Calculated properties

Formula  Symmetry  Functional  Result
Fe2GeSe4  P-42m  r²SCAN  volume 23.9 Å³/atom
SnAs2Te4  R3m  r2SCAN+rVV10  density 6.31 g/cm³; energy above competing phases 25 meV/atom; cohesive energy 2.86 eV/atom; states at Fermi level 0.04 per eV per atom